Computed values

ZnAg5Ca2 (space group Cmcm) | r2SCAN meta-GGA | electric field gradient Vzz at Zn: 6.42 ×10²¹ V/m² | Zn-site field-gradient asymmetry parameter: 0.17 | magnitude of CQ(Zn): 18.9 MHz | highest Zn NQR frequency: 5.65 MHz
Ta4Nb7 (space group P-1) | r2SCAN meta-GGA | bulk modulus B0: 185 GPa
Ti4Ir2Pd3 (space group C2/m) | r2SCAN meta-GGA | elastic stiffness constant C44: 69.6 GPa | elastic stiffness constant C55: 48.7 GPa | elastic stiffness constant C66: 90.2 GPa | elastic stiffness constant C15: 20.6 GPa | elastic stiffness constant C25: -27.4 GPa | elastic stiffness constant C35: -15.9 GPa
Rh3Fe2 (space group P-3m1) | r2SCAN meta-GGA | largest magnetic moment from the spin density integrated over an atomic sphere: 3.30 Bohr magnetons